Relaxed structures from a DFT study of a Ge dangling bond (backed by three Ge) near the interface of GeO2 on Ge(001)

They can include metastable forms and reference structures, such as a clean host or a free molecule. Learned potentials proposed many of the starting structures, and made any amorphous part.

A reaction's end (Ge124H7O64, net moment 1 μB), relaxed in r2SCAN:
195
Lattice="11.3532 0 0 0 11.3532 0 0.4811 -0.3806 28.5721" pbc="T T T"
O 5.041 4.786 0.106
H 4.343 9.28 0.053
O 5.767 0.599 0.567
O 3.165 2.832 0.81
O 8.585 8.235 0.782
H 11.145 5.428 1.006
Ge 7.197 1.377 1.307
Ge 2.029 7.442 1.296
Ge 9.761 9.483 1.312
Ge 1.973 1.657 1.428
Ge 4.287 4.022 1.514
Ge 10.187 4.362 1.532
Ge 3.868 9.17 1.482
Ge 7.466 7.117 1.661
Ge 8.603 11.2 2.641
Ge 2.957 5.638 2.742
Ge 0.198 8.411 2.659
Ge 3.061 11.187 2.691
Ge 0.193 2.755 2.751
Ge 5.919 2.792 2.839
Ge 5.747 8.361 2.848
Ge 8.757 5.604 3.027
Ge 10.083 1.268 4.078
Ge 1.538 9.893 4.141
Ge 4.498 1.254 4.158
Ge 1.568 4.201 4.189
Ge 7.199 9.863 4.167
Ge 7.275 4.174 4.313
Ge 4.416 6.911 4.266
Ge 10.233 7.052 4.269
Ge 3.039 2.731 5.53
Ge 8.73 2.697 5.591
Ge 2.983 8.432 5.56
Ge 8.695 8.467 5.567
Ge 0.129 11.266 5.583
Ge 0.226 5.592 5.682
Ge 5.833 5.553 5.707
Ge 5.872 11.258 5.656
Ge 1.589 1.34 6.965
Ge 7.314 1.313 7.045
Ge 10.127 4.141 7.023
Ge 7.293 7.032 7.008
Ge 4.422 9.822 7.011
Ge 10.092 9.853 7.038
Ge 4.42 4.107 7.06
Ge 1.642 7.019 7.057
Ge 3.001 -0.088 8.388
Ge 0.209 2.744 8.438
Ge 5.876 2.711 8.447
Ge 8.7 5.588 8.401
Ge 0.182 8.419 8.43
Ge 5.865 8.425 8.44
Ge 8.707 -0.09 8.486
Ge 3.038 5.578 8.468
Ge 4.423 1.302 9.833
Ge 7.294 4.173 9.82
Ge 10.12 6.986 9.837
Ge 1.616 9.841 9.829
Ge 10.162 1.324 9.88
Ge 1.611 4.162 9.88
Ge 4.476 6.993 9.88
Ge 7.271 9.841 9.885
Ge 8.737 2.796 11.235
Ge 0.239 -0.114 11.28
Ge 5.797 -0.115 11.274
Ge 3.049 2.73 11.277
Ge 5.887 5.544 11.273
Ge 11.53 5.582 11.272
Ge 3.043 8.446 11.261
Ge 8.716 8.404 11.263
Ge 7.233 1.396 12.556
Ge 1.611 7.021 12.647
Ge 1.689 1.269 12.713
Ge 4.453 4.155 12.719
Ge 10.146 4.165 12.729
Ge 7.302 6.967 12.664
Ge 10.169 9.813 12.677
Ge 4.417 9.836 12.773
Ge 8.656 -0.029 13.871
Ge 0.26 2.687 14.064
Ge 5.901 2.733 14.127
Ge 3.01 5.61 14.071
Ge 8.722 5.618 14.127
Ge 5.816 8.311 14.082
Ge 0.269 8.413 14.152
Ge 3.025 -0.133 14.305
Ge 7.358 9.797 15.241
Ge 10.114 1.236 15.354
Ge 1.66 4.131 15.473
Ge 7.293 4.203 15.537
Ge 4.288 7.05 15.605
Ge 10.21 6.954 15.563
Ge 4.579 1.304 15.665
Ge 1.628 9.736 15.803
Ge 9.207 8.945 16.566
Ge 8.993 2.911 16.72
Ge 10.934 10.759 16.724
Ge 5.652 5.477 16.849
Ge 5.895 10.888 16.817
Ge 3.361 3.062 16.918
Ge 11.386 5.26 16.89
O 10.162 4.053 17.357
Ge 2.76 8.112 17.377
O 4.519 4.274 17.538
O 7.15 0.051 18.227
H 7.705 0.929 18.235
H 0.624 5.687 18.215
O 6.427 6.432 18.15
O 8.444 8.987 18.22
O 8.423 2.183 18.295
O 10.667 0.122 18.359
O 2.52 2.463 18.362
Ge 4.505 9.551 18.352
H 7.725 10.619 18.403
O 2.123 7.313 18.958
O 3.935 11.027 19.175
O 10.641 7.499 19.433
O 6.727 3.902 19.534
O 5.506 8.736 19.596
Ge 6.319 7.196 19.724
Ge 9.17 8.413 19.724
O 1.037 9.746 19.695
Ge 8.233 3.044 19.83
Ge 11.012 10.799 19.929
Ge 2.584 2.91 20.047
Ge 0.906 8.016 19.978
O 9.619 4.017 20.181
O 3.82 4.111 20.302
O 1.093 3.705 20.447
O 7.915 7.457 20.437
O 9.651 9.871 20.58
Ge 5.479 4.38 20.696
Ge 3.954 0.165 20.839
O 5.591 6.109 20.9
O 11.414 0.768 20.958
O 2.828 1.483 21.018
O 8.017 1.87 21.1
O 5.572 0.678 21.265
Ge 10.954 3.905 21.314
O 1.104 7.797 21.697
O 3.504 10.155 21.822
O 10.93 5.468 22.035
Ge 6.547 1.871 22.07
O 5.89 3.497 22.153
O 10.651 2.777 22.604
O 5.667 8.358 22.593
Ge 11.184 1.114 22.657
Ge 11.71 6.754 22.885
Ge 4.395 9.46 23.146
O 10.003 0.014 23.262
O 3.366 2.834 23.557
O 1.253 0.977 23.665
O 6.971 1.476 23.696
O 10.342 7.536 23.679
O 7.641 6.362 23.78
Ge 6.068 7.148 23.824
H 3.881 3.553 23.945
O 4.617 6.124 23.997
O 1.638 6.25 23.973
O 3.193 8.618 24.092
O 4.997 10.809 24.085
Ge 6.529 0.065 24.621
Ge 2.085 2.224 24.569
Ge 3.141 6.943 24.584
O 7.894 10.321 24.625
Ge 9.171 6.683 24.681
Ge 9.485 -0.295 24.912
O 0.981 3.535 24.884
O 10.027 5.215 25.113
O 5.988 8.232 25.211
O 10.452 9.767 25.558
H 9.445 0.945 25.779
O 2.812 1.499 25.982
Ge 11.239 4.298 25.992
O 8.689 7.601 26.099
O 6.373 0.668 26.257
O 3.076 6.751 26.321
O 1.676 10.195 26.462
Ge 7.045 8.015 26.574
O 10.391 2.992 26.806
O 11.782 7.73 26.923
Ge 11.507 9.449 26.888
Ge 2.638 0.154 27.067
O 0.861 5.106 27.208
O 6.338 6.617 27.335
Ge 1.716 6.64 27.451
O 6.895 9.477 27.517
O 4.173 10.765 27.465
O 8.147 4.39 27.636
Ge 5.911 10.952 27.55
Ge 9.355 3.235 28.214
O 10.802 9.938 28.417
O 1.768 0.677 28.49
O 8.576 1.673 28.503
Ge 6.957 5.409 28.454

A reaction's end (Ge124H7O64, net moment 1 μB), relaxed in r2SCAN:
195
Lattice="11.3532 0 0 0 11.3532 0 0.4811 -0.3806 28.5721" pbc="T T T"
H 4.318 9.29 0.036
O 4.98 4.859 0.099
O 5.78 0.59 0.568
O 3.148 2.842 0.804
O 8.564 8.234 0.775
H 11.123 5.444 0.997
Ge 7.205 1.37 1.307
Ge 2.021 7.436 1.29
Ge 9.751 9.474 1.301
Ge 1.957 1.66 1.411
Ge 4.267 4.04 1.499
Ge 10.167 4.374 1.522
Ge 3.847 9.174 1.467
Ge 7.439 7.116 1.646
Ge 0.182 8.402 2.646
Ge 8.592 11.191 2.639
Ge 0.169 2.76 2.734
Ge 2.933 5.639 2.745
Ge 3.038 11.188 2.679
Ge 5.906 2.8 2.811
Ge 5.72 8.365 2.837
Ge 8.73 5.608 3.017
Ge 4.473 1.268 4.133
Ge 10.057 1.276 4.069
Ge 1.507 9.894 4.127
Ge 1.535 4.204 4.18
Ge 7.17 9.867 4.156
Ge 7.243 4.182 4.3
Ge 4.383 6.922 4.264
Ge 10.203 7.058 4.254
Ge 3.006 2.734 5.514
Ge 8.693 2.704 5.581
Ge 2.943 8.438 5.56
Ge 8.661 8.468 5.553
Ge 0.099 11.268 5.569
Ge 5.834 11.27 5.637
Ge 0.185 5.594 5.669
Ge 5.799 5.56 5.696
Ge 1.553 1.344 6.947
Ge 7.267 1.327 7.035
Ge 4.379 4.114 7.044
Ge 10.083 4.155 7.013
Ge 7.257 7.04 6.994
Ge 4.38 9.838 6.995
Ge 10.051 9.86 7.019
Ge 1.588 7.02 7.053
Ge 2.96 -0.075 8.38
Ge 0.162 2.747 8.412
Ge 5.83 2.731 8.444
Ge 8.649 5.596 8.398
Ge 5.823 8.437 8.414
Ge 11.476 8.425 8.429
Ge 8.66 -0.086 8.461
Ge 2.991 5.578 8.456
Ge 4.379 1.318 9.828
Ge 10.099 1.339 9.846
Ge 7.241 4.196 9.83
Ge 4.434 7.003 9.845
Ge 10.046 7 9.847
Ge 1.562 9.854 9.809
Ge 1.557 4.154 9.863
Ge 7.218 9.855 9.862
Ge 11.516 -0.098 11.241
Ge 8.673 2.788 11.227
Ge 3.005 8.453 11.22
Ge 5.767 -0.09 11.262
Ge 3 2.744 11.275
Ge 5.824 5.579 11.28
Ge 11.469 5.576 11.252
Ge 8.627 8.428 11.276
Ge 7.18 1.41 12.587
Ge 1.579 7.017 12.583
Ge 1.615 1.264 12.672
Ge 4.403 4.175 12.717
Ge 10.075 4.16 12.708
Ge 7.196 7.017 12.711
Ge 4.368 9.85 12.723
Ge 10.09 9.853 12.651
Ge 8.606 -0.008 13.924
Ge 11.581 2.705 14.048
Ge 11.581 8.44 14.031
Ge 5.814 2.745 14.149
Ge 2.94 5.627 14.06
Ge 8.642 5.616 14.104
Ge 2.954 -0.126 14.222
Ge 5.731 8.409 14.159
Ge 10.051 1.34 15.371
Ge 10.214 6.972 15.409
Ge 7.288 9.875 15.358
Ge 1.618 4.131 15.469
Ge 7.183 4.259 15.548
Ge 4.451 1.268 15.621
Ge 4.167 7.084 15.617
Ge 1.427 9.866 15.654
Ge 9.121 8.805 16.518
Ge 8.942 3.051 16.731
Ge 11.37 5.352 16.813
Ge 3.283 3.031 16.924
Ge 5.54 5.519 16.903
Ge 5.886 11.098 16.934
Ge 10.223 10.939 17.032
O 10.068 4.261 17.31
Ge 2.771 8.466 17.286
O 4.452 4.247 17.505
H 8.956 -0.023 17.828
H 0.604 5.81 18.124
O 8.385 8.414 18.094
H 7.341 1.177 18.175
O 6.249 6.433 18.242
O 6.515 0.668 18.302
O 8.558 2.297 18.311
O 11.502 11.055 18.276
O 2.433 2.524 18.395
Ge 4.565 9.674 18.407
O 1.972 7.533 18.634
O 3.807 11.019 19.274
O 6.764 3.972 19.563
O 10.658 7.45 19.593
Ge 9.151 8.358 19.659
O 5.39 8.731 19.671
Ge 8.265 3.098 19.846
Ge 6.286 7.236 19.803
Ge 0.958 7.919 20.019
Ge 11.162 10.708 19.952
Ge 2.586 2.955 20.084
O 9.649 4.066 20.244
O 9.576 9.973 20.207
O 3.85 4.142 20.269
O 1.072 9.608 20.42
O 7.873 7.546 20.52
O 1.124 3.761 20.579
Ge 5.499 4.402 20.725
Ge 3.947 0.196 20.919
O 11.389 0.8 20.868
O 5.613 6.124 20.997
O 2.845 1.539 21.066
O 8.026 1.897 21.086
O 5.577 0.641 21.358
Ge 10.945 3.858 21.402
O 1.416 7.163 21.52
O 3.501 10.216 21.941
Ge 6.574 1.871 22.068
O 5.879 3.481 22.165
O 10.866 5.295 22.349
Ge 11.218 1.035 22.597
O 10.59 2.656 22.613
O 5.703 8.398 22.593
Ge 0.488 6.605 22.905
O 10.114 -0.165 23.17
Ge 4.442 9.485 23.202
O 1.286 0.943 23.615
O 3.373 2.842 23.571
O 7.039 1.481 23.69
O 7.752 6.435 23.728
O 10.525 7.54 23.658
Ge 6.155 7.177 23.795
H 3.902 3.524 24.001
O 4.723 6.131 24.023
O 1.738 6.198 24.066
O 3.247 8.6 24.124
O 5.054 10.806 24.177
Ge 2.077 2.2 24.543
Ge 6.602 0.083 24.632
Ge 9.282 6.736 24.639
Ge 3.244 6.928 24.626
O 7.96 10.329 24.621
Ge 9.575 -0.326 24.837
O 0.935 3.482 24.848
O 10.045 5.263 25.203
O 6.064 8.255 25.188
H 9.594 0.976 25.613
O 10.518 9.759 25.553
O 2.789 1.476 25.965
Ge 11.267 4.292 25.992
O 8.77 7.659 26.053
O 6.468 0.681 26.274
O 3.159 6.76 26.368
Ge 7.123 8.033 26.545
O 1.738 10.126 26.503
O 10.401 2.999 26.815
O 0.455 7.69 26.936
Ge 11.545 9.413 26.892
Ge 2.662 0.134 27.056
O 0.952 5.059 27.188
O 6.414 6.615 27.272
Ge 1.762 6.613 27.445
O 4.218 10.791 27.448
O 6.924 9.468 27.525
Ge 5.956 10.954 27.539
O 8.091 4.324 27.649
Ge 9.35 3.223 28.21
Ge 6.944 5.412 28.43
O 10.813 9.911 28.408
O 1.778 0.664 28.471
O 8.62 1.641 28.518

A reaction's end (Ge124H7O64, net moment 1 μB), relaxed in r2SCAN:
195
Lattice="11.3532 0 0 0 11.3532 0 0.4811 -0.3806 28.5721" pbc="T T T"
O 5.027 4.802 0.103
H 4.331 9.298 0.052
O 5.761 0.621 0.546
O 3.157 2.839 0.807
O 8.576 8.241 0.78
H 11.136 5.439 1.002
Ge 7.192 1.383 1.303
Ge 2.025 7.448 1.305
Ge 9.753 9.487 1.313
Ge 1.969 1.663 1.431
Ge 4.278 4.03 1.512
Ge 10.18 4.373 1.534
Ge 3.861 9.181 1.483
Ge 7.456 7.124 1.661
Ge 8.593 11.204 2.64
Ge 2.95 5.642 2.747
Ge 0.19 8.416 2.661
Ge 3.053 11.193 2.697
Ge 0.184 2.762 2.75
Ge 5.911 2.798 2.835
Ge 5.738 8.368 2.85
Ge 8.747 5.612 3.029
Ge 10.072 1.275 4.076
Ge 1.527 9.899 4.143
Ge 4.49 1.263 4.159
Ge 1.558 4.207 4.191
Ge 7.19 9.871 4.169
Ge 7.265 4.181 4.311
Ge 4.407 6.918 4.269
Ge 10.223 7.06 4.27
Ge 3.029 2.737 5.532
Ge 8.719 2.703 5.59
Ge 2.972 8.438 5.562
Ge 8.686 8.473 5.568
Ge 0.117 11.272 5.583
Ge 0.214 5.598 5.683
Ge 5.824 5.559 5.707
Ge 5.861 11.267 5.658
Ge 1.578 1.345 6.964
Ge 7.301 1.324 7.048
Ge 10.115 4.148 7.023
Ge 7.284 7.038 7.008
Ge 4.41 9.829 7.011
Ge 10.081 9.86 7.04
Ge 4.409 4.114 7.061
Ge 1.629 7.026 7.059
Ge 2.99 -0.082 8.39
Ge 0.197 2.749 8.434
Ge 8.689 5.594 8.404
Ge 0.17 8.426 8.435
Ge 5.855 8.43 8.436
Ge 8.692 -0.084 8.483
Ge 5.865 2.725 8.454
Ge 3.026 5.585 8.467
Ge 4.414 1.307 9.833
Ge 7.281 4.19 9.832
Ge 10.107 6.992 9.842
Ge 1.605 9.849 9.833
Ge 10.145 1.331 9.873
Ge 1.598 4.166 9.876
Ge 4.467 6.999 9.875
Ge 7.258 9.847 9.884
Ge 8.723 2.799 11.236
Ge 0.216 -0.105 11.273
Ge 5.787 -0.109 11.276
Ge 3.039 2.738 11.272
Ge 5.874 5.566 11.288
Ge 11.52 5.586 11.27
Ge 8.699 8.412 11.266
Ge 3.043 8.451 11.256
Ge 7.222 1.4 12.561
Ge 1.613 7.023 12.634
Ge 1.665 1.281 12.696
Ge 4.444 4.157 12.719
Ge 10.129 4.171 12.725
Ge 7.277 7.002 12.691
Ge 10.152 9.82 12.675
Ge 4.406 9.844 12.777
Ge 8.648 -0.019 13.882
Ge 0.253 2.701 14.059
Ge 5.882 2.73 14.132
Ge 3.006 5.616 14.067
Ge 8.703 5.624 14.118
Ge 0.27 8.418 14.123
Ge 5.814 8.366 14.138
Ge 2.988 -0.127 14.274
Ge 7.371 9.856 15.323
Ge 10.121 1.238 15.351
Ge 1.648 4.144 15.471
Ge 7.282 4.203 15.534
Ge 10.206 6.972 15.518
Ge 4.532 1.285 15.639
Ge 4.282 7.043 15.614
Ge 1.617 9.733 15.784
Ge 9.213 8.927 16.586
Ge 8.998 2.921 16.702
Ge 10.935 10.755 16.724
Ge 3.342 3.05 16.9
Ge 11.368 5.289 16.864
Ge 5.643 5.469 16.86
Ge 5.836 10.915 16.87
O 10.142 4.086 17.345
Ge 2.707 8.061 17.369
O 4.519 4.242 17.521
H 0.605 5.722 18.187
O 6.387 6.4 18.19
O 8.437 8.711 18.177
O 10.775 0.16 18.348
H 7.528 1.086 18.294
O 8.45 2.196 18.288
Ge 4.458 9.491 18.34
O 6.841 0.305 18.37
O 2.533 2.436 18.359
O 2.132 7.265 18.984
H 6.395 0.343 19.242
O 3.916 10.994 19.158
O 6.736 3.894 19.53
O 10.647 7.417 19.544
O 5.462 8.716 19.607
Ge 6.315 7.195 19.748
Ge 9.169 8.356 19.719
O 1.034 9.689 19.688
Ge 8.265 3.073 19.814
Ge 11.026 10.771 19.901
Ge 2.594 2.909 20.035
Ge 0.916 7.965 20.01
O 9.632 4.053 20.2
O 3.823 4.117 20.283
O 1.097 3.688 20.438
O 7.889 7.473 20.496
O 9.634 9.865 20.497
Ge 5.483 4.374 20.688
Ge 3.939 0.151 20.813
O 5.602 6.093 20.931
O 11.463 0.71 20.958
O 2.859 1.494 21.028
O 8.036 1.857 21.048
O 5.614 0.691 21.061
Ge 10.973 3.894 21.326
O 1.158 7.762 21.73
O 3.514 10.16 21.822
Ge 6.562 1.841 22.007
O 5.878 3.449 22.127
O 10.967 5.428 22.101
Ge 11.2 1.077 22.642
O 10.642 2.731 22.576
O 5.668 8.346 22.587
Ge 11.734 6.742 22.916
Ge 4.399 9.445 23.142
O 10.02 -0.024 23.247
O 6.982 1.422 23.624
O 3.361 2.835 23.565
O 1.262 0.962 23.663
O 10.355 7.531 23.684
O 7.65 6.359 23.788
Ge 6.078 7.144 23.824
H 3.882 3.542 23.965
O 4.627 6.124 24.018
O 1.647 6.249 24.029
O 5.014 10.819 24.033
O 3.2 8.619 24.099
Ge 6.547 0.042 24.598
Ge 2.076 2.219 24.57
Ge 3.157 6.947 24.613
O 7.91 10.301 24.619
Ge 9.18 6.686 24.687
Ge 9.503 -0.312 24.9
O 0.955 3.519 24.867
O 10.026 5.22 25.136
O 5.999 8.245 25.201
O 10.467 9.756 25.556
H 9.459 0.938 25.754
O 2.796 1.504 25.99
Ge 11.246 4.298 25.997
O 8.695 7.611 26.1
O 6.383 0.666 26.224
O 3.099 6.779 26.351
O 1.682 10.184 26.47
Ge 7.05 8.023 26.571
O 10.394 2.998 26.817
O 11.784 7.721 26.939
Ge 11.511 9.441 26.896
Ge 2.637 0.151 27.068
O 0.894 5.096 27.199
O 6.34 6.624 27.326
O 4.183 10.768 27.434
Ge 1.726 6.639 27.464
O 6.899 9.487 27.512
Ge 5.918 10.963 27.532
O 8.135 4.39 27.638
Ge 9.35 3.243 28.219
O 10.796 9.939 28.416
O 1.772 0.664 28.496
O 8.579 1.677 28.505
Ge 6.949 5.417 28.452

A reaction's end (Ge124H7O64, net moment 1 μB), relaxed in r2SCAN:
195
Lattice="11.3532 0 0 0 11.3532 0 0.4811 -0.3806 28.5721" pbc="T T T"
O 5.005 4.818 0.116
H 4.356 9.28 0.06
O 5.786 0.548 0.58
O 3.153 2.821 0.829
O 8.576 8.227 0.789
H 11.147 5.418 1.025
Ge 7.201 1.357 1.308
Ge 2.026 7.431 1.274
Ge 9.76 9.472 1.31
Ge 1.965 1.643 1.453
Ge 4.274 4.021 1.519
Ge 10.179 4.349 1.527
Ge 3.862 9.164 1.482
Ge 7.451 7.109 1.659
Ge 8.601 11.187 2.647
Ge 2.939 5.633 2.745
Ge 0.194 8.393 2.652
Ge 3.054 11.172 2.708
Ge 0.176 2.746 2.762
Ge 5.913 2.78 2.83
Ge 5.733 8.352 2.857
Ge 8.743 5.591 3.023
Ge 10.066 1.259 4.09
Ge 1.522 9.875 4.149
Ge 4.489 1.251 4.161
Ge 1.55 4.198 4.195
Ge 7.186 9.858 4.171
Ge 7.258 4.165 4.313
Ge 4.394 6.905 4.275
Ge 10.217 7.043 4.264
Ge 3.021 2.725 5.533
Ge 8.707 2.689 5.601
Ge 2.962 8.421 5.58
Ge 8.679 8.457 5.568
Ge 0.113 11.254 5.59
Ge 5.813 5.544 5.71
Ge 0.202 5.585 5.687
Ge 5.855 11.254 5.661
Ge 1.569 1.334 6.968
Ge 10.102 4.139 7.03
Ge 7.271 7.028 7.009
Ge 4.402 9.822 7.018
Ge 10.069 9.846 7.045
Ge 7.286 1.311 7.06
Ge 4.398 4.101 7.067
Ge 1.609 7.006 7.075
Ge 2.98 -0.088 8.395
Ge 0.182 2.736 8.44
Ge 8.67 5.585 8.409
Ge 0.148 8.414 8.45
Ge 5.844 8.422 8.443
Ge 8.68 -0.097 8.493
Ge 5.849 2.713 8.466
Ge 3.014 5.566 8.481
Ge 7.266 4.181 9.84
Ge 1.593 9.841 9.832
Ge 4.393 1.301 9.851
Ge 10.126 1.325 9.883
Ge 1.579 4.147 9.89
Ge 4.453 6.991 9.881
Ge 10.073 6.983 9.859
Ge 7.241 9.84 9.897
Ge 8.705 2.796 11.248
Ge 0.202 -0.119 11.273
Ge 5.777 -0.108 11.291
Ge 3.015 2.726 11.3
Ge 5.853 5.557 11.296
Ge 11.496 5.575 11.278
Ge 3.023 8.442 11.257
Ge 8.668 8.403 11.294
Ge 7.2 1.41 12.582
Ge 1.584 7.023 12.636
Ge 1.627 1.266 12.718
Ge 4.42 4.161 12.733
Ge 10.111 4.167 12.741
Ge 7.247 6.982 12.722
Ge 10.138 9.816 12.679
Ge 4.387 9.834 12.774
Ge 8.636 -0.026 13.874
Ge 11.569 2.688 14.088
Ge 2.963 5.617 14.075
Ge 8.701 5.625 14.148
Ge 0.241 8.401 14.138
Ge 5.847 2.745 14.153
Ge 5.78 8.365 14.16
Ge 2.995 -0.12 14.271
Ge 7.335 9.872 15.306
Ge 10.058 1.251 15.373
Ge 1.617 4.146 15.487
Ge 7.269 4.211 15.543
Ge 4.258 7.027 15.627
Ge 10.192 6.977 15.575
Ge 4.531 1.258 15.655
Ge 1.569 9.794 15.747
Ge 9.179 8.958 16.579
Ge 10.896 10.786 16.743
Ge 8.914 2.888 16.755
Ge 6.118 -0.169 16.92
Ge 3.31 3.032 16.895
Ge 11.343 5.264 16.909
Ge 5.647 5.482 16.885
O 10.082 4.088 17.288
Ge 2.978 8.422 17.306
O 4.616 4.133 17.483
O 6.245 6.52 18.202
O 8.4 8.839 18.182
O 8.338 2.176 18.273
H 0.575 5.594 18.263
O 10.81 0.181 18.369
O 2.528 2.519 18.405
Ge 4.781 9.747 18.422
H 5.415 2.732 18.514
O 2.114 7.42 18.574
H 4.948 1.288 18.909
O 5.492 2.042 19.194
O 4.008 -0.256 19.305
O 10.681 7.501 19.296
O 1.125 9.724 19.641
O 6.957 4.205 19.667
Ge 9.207 8.405 19.668
O 5.538 8.782 19.707
Ge 8.257 3.016 19.801
Ge 6.355 7.234 19.805
Ge 0.962 7.988 19.784
Ge 11.107 10.787 19.915
Ge 2.711 3.012 20.079
O 9.783 3.808 20.081
O 3.901 4.282 20.241
O 7.982 7.461 20.456
O 9.746 9.843 20.521
O 1.237 3.798 20.562
Ge 5.563 4.443 20.737
Ge 3.978 0.208 20.994
O 11.586 0.688 20.994
O 5.654 6.176 21.026
O 2.96 1.613 21.093
O 8 1.886 21.107
Ge 11.018 3.844 21.303
O 1.216 7.573 21.461
O 5.601 0.495 21.576
O 10.844 5.4 22.042
O 3.416 10.226 21.953
Ge 6.557 1.858 22.093
O 5.833 3.454 22.148
O 10.726 2.716 22.598
O 5.64 8.442 22.597
Ge 11.271 1.064 22.673
Ge 0.385 6.7 22.75
O 10.074 -0.041 23.241
Ge 4.376 9.509 23.229
O 3.408 2.85 23.637
O 10.408 7.541 23.576
O 1.311 0.964 23.727
O 6.994 1.528 23.743
O 7.667 6.414 23.677
Ge 6.075 7.17 23.751
O 4.634 6.127 23.93
O 1.663 6.233 23.856
H 3.925 3.561 24.033
O 3.182 8.61 24.136
O 4.978 10.801 24.249
Ge 3.146 6.91 24.529
Ge 6.539 0.107 24.643
Ge 2.104 2.246 24.619
Ge 9.204 6.712 24.577
O 7.897 10.348 24.602
Ge 9.499 -0.292 24.882
O 0.984 3.555 24.889
O 10.016 5.235 25.071
O 5.989 8.198 25.18
O 10.438 9.768 25.569
H 9.478 0.969 25.72
Ge 11.208 4.312 25.966
O 8.709 7.609 26.011
O 2.799 1.555 26.066
O 6.423 0.683 26.297
O 3.056 6.641 26.259
Ge 7.071 8.001 26.52
O 1.674 10.227 26.45
O 10.359 3 26.776
O 0.462 7.744 26.888
Ge 11.518 9.459 26.877
Ge 2.647 0.162 27.089
O 0.794 5.117 27.216
O 6.375 6.607 27.304
Ge 1.714 6.618 27.412
O 6.897 9.45 27.486
O 4.184 10.771 27.478
Ge 5.928 10.934 27.547
O 8.116 4.355 27.654
Ge 9.35 3.22 28.206
Ge 6.945 5.407 28.447
O 10.813 9.918 28.419
O 1.768 0.633 28.527
O 8.595 1.649 28.515
